Relaxed structures from a DFT study of P on As's site at the Ga core of the 90° Shockley partial in GaAs (F-43m)

They can include metastable forms and reference structures, such as a clean host or a free molecule. Learned potentials proposed many of the starting structures, and made any amorphous part.

The defect in the dipole's cell (As287Ga288P), relaxed in r2SCAN:
576
Lattice="19.6274 -19.6999 0.0151 21.968 19.6999 -0.0305 0 0 16.0337" pbc="T T T"
As 15.681 -13.529 0.01
Ga 18.004 -12.709 0.011
As 10.981 -10.246 0.021
As 17.971 -10.249 0.008
Ga 20.292 -9.435 0.005
As 20.326 -6.976 0.006
As 27.202 -6.992 -0.001
Ga 22.643 -6.153 0.002
Ga 29.505 -6.203 0.018
Ga 8.59 -6.1 0.011
Ga 15.705 -6.137 0
As 22.765 -3.693 0
As 29.562 -3.745 0.012
As 8.492 -3.64 0.006
Ga 3.808 -2.863 0.017
Ga 18.192 -2.867 0
Ga 25.084 -2.863 -0.007
As 18.534 -0.423 -0.001
Ga 1.119 0.417 0.013
Ga 7.88 0.378 0.011
As 35.446 2.829 0.003
As 21.142 2.871 -0.005
Ga 16.64 3.748 -0.001
Ga 23.472 3.709 -0.007
Ga 37.759 3.713 -0.013
As 30.602 6.109 0.03
As 16.71 6.183 0.004
As 23.583 6.164 -0.003
Ga 19.003 6.99 -0.003
Ga 25.912 6.98 0.001
Ga 32.939 6.965 -0.001
As 12.132 9.405 -0.014
As 19.023 9.437 0.002
As 25.948 9.441 -0.002
Ga 14.428 10.201 0.025
Ga 21.32 10.265 -0.007
Ga 28.273 10.266 0.01
As 21.281 12.72 -0.01
As 28.246 12.731 -0.006
Ga 16.686 13.462 -0.01
Ga 23.584 13.545 -0.013
As 23.472 16 -0.021
Ga 18.848 16.799 -0.021
As 3.465 -0.414 0.068
Ga 30.587 3.623 0.085
As 14.403 12.641 0.068
Ga 31.872 -3.016 0.215
Ga 13.881 0.614 0.267
As 32.43 -0.626 0.724
Ga 11.634 0.606 1.302
As 34.723 -0.616 1.741
As 12.239 -3.565 1.85
Ga 12.178 -6.045 1.942
As 28.791 -0.474 1.948
Ga 24.328 0.427 1.932
As 10.968 2.929 1.894
Ga 8.703 7.005 1.943
As 16.984 -16.815 2.01
Ga 19.29 -15.985 2.014
As 19.172 -13.533 2.011
As 26.047 -13.514 1.985
Ga 14.473 -12.74 2.016
Ga 21.48 -12.719 2.007
As 14.467 -10.258 2.009
As 21.442 -10.263 2.006
As 28.306 -10.262 1.987
Ga 30.615 -9.512 2
Ga 9.816 -9.379 2.027
Ga 16.803 -9.431 2.014
Ga 23.743 -9.435 2.006
As 30.605 -7.084 2.007
As 16.842 -6.963 2.018
As 23.77 -6.982 2.005
As 9.826 -6.886 2.012
Ga 19.179 -6.152 2.011
Ga 26.074 -6.176 2
As 5.024 -3.669 2.027
As 19.307 -3.692 2.016
As 26.167 -3.718 1.998
Ga 35.105 -3.036 2.007
Ga 21.644 -2.858 2.001
Ga 28.47 -2.933 2.012
Ga 14.684 -2.807 1.977
As 21.973 -0.409 1.983
Ga 17.5 0.411 2.03
Ga 39.278 0.432 1.968
As 4.237 2.867 2
As 17.717 2.868 2.003
As 24.638 2.875 1.986
Ga 34.156 3.578 2.008
Ga 6.492 3.744 1.955
Ga 20.019 3.698 2.003
Ga 27.009 3.673 1.997
Ga 13.211 3.816 1.967
As 27.089 6.142 2
As 34.102 6.079 1.994
As 13.27 6.235 2
As 20.128 6.154 2.002
Ga 29.437 6.949 2.04
Ga 15.574 6.982 2.009
Ga 22.435 6.988 2.002
As 15.581 9.418 2.025
As 22.471 9.446 2.001
As 29.463 9.437 2.013
Ga 17.87 10.239 2.007
Ga 24.786 10.273 2.001
As 17.831 12.687 2.006
As 24.76 12.733 1.996
Ga 20.116 13.524 1.996
Ga 27.078 13.572 2.002
As 20.004 15.978 1.983
Ga 22.284 16.818 1.98
As 21.966 19.275 1.979
Ga 32.89 -6.305 2.114
Ga 7.344 -2.789 2.063
As 15.209 -0.398 2.057
Ga 4.647 0.418 2.066
As 31.709 2.775 2.138
As 32.854 -3.873 2.239
As 7.029 -0.337 2.183
Ga 31.035 0.399 2.453
As 11.755 -0.362 3.632
Ga 11.191 -2.749 3.912
As 38.078 -0.428 3.912
Ga 27.647 0.407 3.903
Ga 35.695 0.418 3.879
Ga 9.857 3.799 3.923
As 9.846 6.231 3.94
As 20.44 -16.824 4.018
Ga 22.732 -15.997 4.021
As 15.678 -13.541 4.014
As 22.62 -13.546 4.014
Ga 18.002 -12.718 4.014
Ga 24.912 -12.727 4.005
As 10.981 -10.255 4.025
As 17.973 -10.259 4.013
As 24.867 -10.28 4.007
Ga 27.161 -9.482 3.997
Ga 13.306 -9.383 4.005
Ga 20.293 -9.442 4.01
As 20.329 -6.984 4.01
As 27.159 -7.047 4.005
As 13.324 -6.895 3.982
Ga 29.467 -6.336 4.011
Ga 22.642 -6.155 4.007
Ga 15.682 -6.107 4.02
Ga 8.673 -5.996 4.027
As 29.46 -3.92 4.001
As 36.236 -3.768 4.031
As 22.761 -3.699 4.003
As 15.779 -3.641 4.029
As 8.698 -3.489 4.031
Ga 3.783 -2.878 4.019
Ga 25.075 -2.876 3.998
Ga 18.162 -2.849 4.017
As 3.443 -0.424 4.019
As 25.348 -0.422 3.973
Ga 1.127 0.421 3.995
Ga 14.054 0.395 4.045
Ga 20.873 0.421 4.022
As 28.15 2.831 4.024
As 14.285 2.869 3.955
As 21.155 2.872 4.003
As 35.417 2.86 3.996
As 7.573 2.997 3.987
Ga 16.58 3.682 4.001
Ga 23.486 3.704 3.995
Ga 37.756 3.701 3.977
As 16.681 6.137 4.011
As 23.596 6.166 4
Ga 12.136 7.014 4.002
Ga 18.98 6.96 4.005
Ga 25.926 6.99 4.001
Ga 32.941 6.951 4.008
As 12.129 9.441 4.009
As 19.01 9.413 4.006
As 25.97 9.46 4.001
Ga 14.438 10.192 4.037
Ga 21.307 10.25 4.005
Ga 28.301 10.305 4.01
As 21.27 12.706 4
As 28.306 12.788 3.999
Ga 16.687 13.481 4.018
Ga 23.571 13.533 3.996
As 23.454 15.986 3.987
Ga 18.85 16.819 3.98
As 18.524 -0.406 4.074
Ga 30.57 3.615 4.132
As 30.597 6.102 4.072
As 14.422 12.622 4.078
Ga 31.669 -3.044 4.242
Ga 8.07 0.608 4.279
As 31.155 -0.639 4.77
Ga 10.307 0.597 5.324
As 28.852 -0.622 5.762
As 34.78 -0.478 5.927
Ga 39.25 0.42 5.928
As 10.94 2.921 5.904
As 16.959 -16.824 6.016
Ga 19.273 -15.996 6.02
As 19.162 -13.541 6.021
As 26.045 -13.507 6.025
Ga 14.51 -12.698 6.019
Ga 21.471 -12.725 6.02
As 21.433 -10.269 6.018
As 28.309 -10.262 6.001
As 14.485 -10.231 6.006
Ga 30.61 -9.486 6.029
Ga 9.818 -9.387 6.03
Ga 16.818 -9.422 6.015
Ga 23.735 -9.448 6.01
As 30.603 -7.056 6.038
As 16.855 -6.963 6.009
As 23.756 -6.997 6.013
As 9.828 -6.897 6.029
Ga 19.189 -6.152 6.013
Ga 26.06 -6.205 6.01
Ga 12.176 -6.049 6.007
As 26.128 -3.758 6.01
As 4.999 -3.699 6.015
As 19.318 -3.697 6.008
As 12.229 -3.563 6.005
Ga 28.426 -3.027 5.985
Ga 21.653 -2.864 6.009
Ga 35.079 -2.943 6.018
Ga 7.305 -2.809 6.014
As 21.988 -0.417 6.017
Ga 24.306 0.439 5.997
As 4.233 2.875 6.013
As 17.696 2.864 6.011
As 24.621 2.884 6.008
Ga 13.23 3.71 5.969
Ga 20.013 3.687 6.004
Ga 26.976 3.701 6.001
Ga 34.236 3.695 6.038
Ga 6.498 3.752 6.018
As 20.123 6.146 6.009
As 13.256 6.16 5.99
As 27.078 6.162 6.013
As 34.155 6.158 6.011
Ga 8.709 6.999 5.962
Ga 15.554 6.956 6.017
Ga 22.433 6.976 6.004
Ga 29.421 6.977 6.049
As 15.574 9.399 6.038
As 22.468 9.435 6.006
As 29.457 9.453 6.022
Ga 17.867 10.219 6.011
Ga 24.783 10.258 6.005
As 17.838 12.666 6.01
As 24.75 12.717 5.999
Ga 20.115 13.529 6.002
Ga 27.066 13.548 5.997
As 20.004 15.987 5.989
Ga 22.286 16.826 5.99
As 21.974 19.285 5.965
Ga 32.898 -6.292 6.092
Ga 14.641 -2.78 6.056
As 6.752 -0.399 6.094
Ga 4.471 0.412 6.055
Ga 17.325 0.419 6.071
As 32.867 -3.858 6.172
As 14.932 -0.331 6.196
As 31.909 2.827 6.152
Ga 32.552 0.444 6.459
As 10.197 -0.388 7.635
Ga 10.814 -2.774 7.912
As 25.507 -0.421 7.938
Ga 27.9 0.419 7.898
Ga 35.932 0.393 7.884
Ga 9.873 3.769 7.924
As 20.431 -16.826 8.026
Ga 22.723 -15.998 8.027
As 15.681 -13.529 8.027
As 22.624 -13.541 8.024
Ga 18.004 -12.709 8.028
Ga 24.908 -12.685 8.017
As 10.98 -10.245 8.04
As 17.971 -10.249 8.025
As 24.88 -10.24 8.016
Ga 13.315 -9.411 8.015
Ga 20.292 -9.435 8.023
Ga 27.183 -9.441 8.005
As 20.326 -6.976 8.023
As 27.202 -6.992 8.016
As 13.355 -6.939 7.991
Ga 22.643 -6.153 8.019
Ga 29.505 -6.203 8.035
Ga 8.595 -6.111 8.034
Ga 15.705 -6.138 8.017
As 36.227 -3.795 8.005
As 8.502 -3.656 8.034
As 15.832 -3.682 8.012
As 22.765 -3.693 8.017
As 29.562 -3.745 8.029
Ga 3.809 -2.866 8.031
Ga 18.192 -2.868 8.017
Ga 25.084 -2.863 8.009
As 18.534 -0.424 8.017
As 38.229 -0.435 7.968
Ga 1.106 0.415 8.038
Ga 20.854 0.422 8.001
As 35.446 2.829 8.021
As 7.629 2.877 8
As 21.142 2.871 8.012
As 28.186 2.859 7.983
As 14.359 2.999 8.006
Ga 16.641 3.749 8.016
Ga 23.472 3.709 8.01
Ga 37.759 3.713 8.005
As 30.602 6.109 8.047
As 9.841 6.203 7.961
As 16.711 6.185 8.022
As 23.582 6.164 8.014
Ga 12.138 6.976 7.991
Ga 19.003 6.99 8.014
Ga 25.911 6.978 8.018
Ga 32.939 6.965 8.017
As 12.133 9.408 8.003
As 19.023 9.437 8.019
As 25.947 9.439 8.015
Ga 14.429 10.202 8.042
Ga 21.319 10.265 8.01
Ga 28.273 10.264 8.027
As 21.28 12.72 8.007
As 28.247 12.728 8.011
Ga 16.687 13.463 8.007
Ga 23.582 13.544 8.004
As 23.472 15.999 7.995
Ga 18.848 16.8 7.997
As 3.446 -0.417 8.093
Ga 7.91 0.398 8.081
Ga 30.587 3.624 8.102
As 14.403 12.642 8.085
Ga 31.872 -3.016 8.232
Ga 13.888 0.617 8.284
As 32.43 -0.626 8.74
Ga 11.643 0.609 9.315
As 34.723 -0.616 9.759
As 12.24 -3.564 9.87
Ga 24.328 0.427 9.949
As 10.97 2.93 9.909
As 16.984 -16.815 10.029
Ga 19.29 -15.986 10.033
As 19.172 -13.533 10.029
As 26.047 -13.514 10.006
Ga 14.473 -12.74 10.033
Ga 21.48 -12.719 10.028
As 14.467 -10.258 10.026
As 21.442 -10.263 10.024
As 28.306 -10.262 10.005
Ga 30.615 -9.512 10.017
Ga 9.816 -9.378 10.049
Ga 16.803 -9.431 10.031
Ga 23.743 -9.435 10.023
As 30.605 -7.084 10.024
As 16.842 -6.963 10.035
As 23.77 -6.982 10.021
As 9.826 -6.885 10.038
Ga 19.179 -6.152 10.028
Ga 26.074 -6.176 10.017
Ga 12.178 -6.045 9.96
As 5.024 -3.669 10.042
As 19.307 -3.692 10.033
As 26.167 -3.718 10.014
Ga 35.105 -3.036 10.025
Ga 21.644 -2.858 10.018
Ga 28.47 -2.933 10.029
Ga 14.684 -2.807 9.996
As 28.791 -0.474 9.965
As 21.973 -0.409 10.001
Ga 17.5 0.411 10.048
Ga 39.278 0.432 9.991
As 4.237 2.867 10.014
As 17.717 2.868 10.02
As 24.638 2.875 10.004
Ga 34.156 3.578 10.025
Ga 6.493 3.744 9.982
Ga 20.019 3.698 10.02
Ga 27.009 3.673 10.014
Ga 13.212 3.818 9.984
As 27.089 6.143 10.017
As 34.102 6.079 10.012
As 13.27 6.237 10.017
As 20.128 6.154 10.019
Ga 8.703 7.005 9.962
Ga 15.574 6.982 10.026
Ga 22.435 6.988 10.019
As 15.581 9.418 10.042
As 22.472 9.446 10.018
As 29.463 9.437 10.032
Ga 17.87 10.24 10.024
Ga 24.786 10.273 10.018
As 17.831 12.688 10.023
As 24.76 12.733 10.012
Ga 20.116 13.524 10.013
Ga 27.078 13.572 10.017
As 20.004 15.978 10
Ga 22.284 16.818 9.997
As 21.967 19.275 10.009
Ga 32.89 -6.305 10.131
Ga 7.343 -2.789 10.08
As 15.209 -0.398 10.077
Ga 4.648 0.419 10.08
Ga 29.437 6.95 10.058
As 7.029 -0.339 10.231
As 31.709 2.775 10.154
As 32.854 -3.873 10.256
Ga 31.035 0.399 10.47
As 11.747 -0.355 11.647
Ga 11.186 -2.743 11.929
As 38.076 -0.429 11.931
Ga 27.647 0.407 11.919
Ga 35.693 0.417 11.896
Ga 9.854 3.788 11.94
As 20.444 -16.825 12.036
Ga 22.74 -16.005 12.042
As 22.622 -13.552 12.033
As 15.678 -13.541 12.032
Ga 18.002 -12.717 12.031
Ga 24.911 -12.724 12.023
As 10.982 -10.255 12.044
As 17.973 -10.259 12.03
As 24.866 -10.277 12.024
Ga 27.161 -9.481 12.014
Ga 13.306 -9.383 12.022
Ga 20.293 -9.442 12.028
As 20.329 -6.984 12.027
As 27.159 -7.047 12.022
As 13.324 -6.894 12
Ga 29.467 -6.336 12.028
Ga 22.642 -6.155 12.023
Ga 15.682 -6.107 12.037
As 29.46 -3.92 12.017
As 36.236 -3.768 12.048
As 22.761 -3.699 12.019
As 15.779 -3.641 12.046
Ga 3.784 -2.875 12.033
Ga 25.075 -2.876 12.015
Ga 18.162 -2.848 12.034
As 3.463 -0.421 12.046
As 25.348 -0.422 11.99
Ga 1.141 0.422 12.021
Ga 20.873 0.421 12.039
As 28.15 2.831 12.041
As 14.285 2.869 11.972
As 21.156 2.872 12.02
As 35.417 2.86 12.013
As 7.57 2.979 12.013
Ga 16.58 3.682 12.018
Ga 23.487 3.705 12.012
Ga 37.756 3.702 11.995
As 16.681 6.137 12.028
As 9.844 6.222 11.957
As 23.597 6.167 12.017
Ga 12.133 7.01 12.019
Ga 18.98 6.961 12.022
Ga 25.926 6.992 12.018
Ga 32.941 6.951 12.025
As 12.127 9.438 12.026
As 19.011 9.413 12.023
As 25.971 9.462 12.018
Ga 21.308 10.251 12.022
Ga 28.301 10.308 12.027
As 21.272 12.707 12.017
As 28.307 12.793 12.016
Ga 16.687 13.48 12.035
Ga 23.573 13.534 12.013
As 23.455 15.988 12.003
Ga 18.85 16.818 11.997
Ga 8.67 -5.983 12.05
As 8.69 -3.469 12.058
As 18.525 -0.406 12.091
Ga 14.048 0.397 12.063
Ga 30.57 3.615 12.149
As 30.597 6.102 12.09
Ga 14.436 10.19 12.054
As 14.421 12.62 12.095
Ga 31.669 -3.044 12.259
Ga 8.036 0.581 12.356
As 31.155 -0.639 12.787
Ga 10.298 0.592 13.347
As 28.852 -0.622 13.779
As 34.777 -0.479 13.944
Ga 39.252 0.421 13.945
As 10.939 2.915 13.921
As 16.961 -16.823 14.033
Ga 19.275 -15.997 14.037
As 19.163 -13.541 14.038
As 26.045 -13.501 14.041
Ga 14.51 -12.698 14.036
Ga 21.473 -12.727 14.037
As 21.433 -10.27 14.035
As 28.309 -10.263 14.018
As 14.486 -10.231 14.023
Ga 30.61 -9.487 14.046
Ga 9.817 -9.385 14.047
Ga 16.818 -9.422 14.032
Ga 23.734 -9.446 14.026
As 16.856 -6.963 14.026
As 23.756 -6.996 14.029
As 9.827 -6.893 14.046
Ga 19.19 -6.152 14.03
Ga 26.06 -6.205 14.027
Ga 12.175 -6.046 14.024
As 26.128 -3.758 14.027
As 5.001 -3.682 14.032
As 19.318 -3.697 14.025
As 12.227 -3.56 14.02
Ga 28.426 -3.027 14.002
Ga 21.654 -2.864 14.026
Ga 35.078 -2.944 14.035
Ga 7.288 -2.74 14.033
As 21.989 -0.417 14.034
Ga 24.307 0.439 14.014
As 4.247 2.857 14.03
As 17.696 2.865 14.028
As 24.621 2.884 14.025
Ga 13.229 3.708 13.986
Ga 20.013 3.688 14.021
Ga 26.977 3.702 14.018
Ga 6.499 3.762 14.034
As 20.124 6.148 14.025
As 13.255 6.158 14.007
As 27.078 6.163 14.03
As 34.155 6.157 14.028
Ga 8.71 6.997 13.979
Ga 15.553 6.955 14.033
Ga 22.435 6.979 14.021
As 22.471 9.438 14.023
As 29.457 9.455 14.039
Ga 17.867 10.219 14.028
Ga 24.786 10.265 14.021
As 17.838 12.665 14.027
As 24.757 12.726 14.016
Ga 20.116 13.529 14.018
Ga 27.074 13.561 14.014
As 20.005 15.987 14.006
Ga 22.288 16.825 14.006
As 21.977 19.285 13.982
As 30.603 -7.056 14.055
Ga 32.898 -6.293 14.109
Ga 14.64 -2.779 14.072
P 6.761 -0.394 14.117
Ga 4.544 0.388 14.074
Ga 17.324 0.419 14.087
Ga 34.235 3.694 14.055
Ga 29.421 6.978 14.065
As 15.573 9.398 14.055
As 32.867 -3.858 14.189
As 14.929 -0.33 14.212
As 31.909 2.827 14.169
Ga 32.551 0.444 14.476
As 10.188 -0.389 15.652
Ga 10.811 -2.773 15.928
Ga 27.9 0.419 15.914
Ga 35.931 0.393 15.899
Ga 9.868 3.76 15.939
As 20.435 -16.826 16.042
Ga 22.731 -16.006 16.039
As 22.627 -13.546 16.038
Ga 24.907 -12.682 16.033
As 24.879 -10.238 16.033
Ga 13.315 -9.411 16.031
Ga 27.183 -9.441 16.021
As 13.355 -6.939 16.006
As 36.227 -3.795 16.021
As 15.832 -3.682 16.028
As 25.508 -0.421 15.955
As 38.227 -0.436 15.982
Ga 20.855 0.422 16.017
As 7.624 2.866 16.006
As 28.186 2.859 15.999
As 14.358 2.996 16.023
As 9.839 6.196 15.977
Ga 12.136 6.973 16.008
